LDA predicts that perovskite SrHfO3 with 1 Mg for Hf and 2 La for Sr in 8 formula units (lowest arrangement found, stress-free, space group P1, pseudocubic axes a ≤ b ≤ c) (remark: not checked against measurements; includes local shifts around the defects) has a mean polar displacement Δ_Hf along a of 0.001 angstrom, an avg. Hf polar shift ∥ b of 0.009 angstrom, an average c-axis polar displacement of hafnium atoms of 0.009 angstrom and an ionic polarisation using formal charges of 4.0 μC/cm².

LDA gives perovskite SrHfO3 with 1 Hf vacancy and 2 O vacancies in 8 formula units (lowest arrangement found, stress-free, space group P1, pseudocubic axes a ≤ b ≤ c) (remark: not checked against measurements; includes local shifts around the defects) a mean polar displacement Δ_Hf along a of 0.071 angstrom, an avg. Hf polar shift ∥ b of 0.047 angstrom, an average c-axis polar displacement of hafnium atoms of 0.017 angstrom and an ionic polarisation using formal charges of 18.8 μC/cm².